crystal & space group & case & theory & remark & largest local magnetic moment (spin contribution) [μB] \\
\hline
MgInF5 & C2/c & neutral F vacancy (site 1 of 3), 28-atom cell & r²SCAN & doubtful: differences from other cells or methods may come from unequal k-meshes, smearings or other settings & 0.144 \\
rhombohedral RhKF6 & R-3, #148 & - & r²SCAN & - & 1.115 \\